Calculated properties

DFT (r2SCAN) predicts that intergranular diffusion of Al along the Σ5 (210)[001] symmetrical tilt boundary in fcc Rh (remark: this method missed its lab check) has a segregation energy, E$_{seg}$, with respect to the most stable bulk site in Rh (negative for attraction) of -0.28 eV.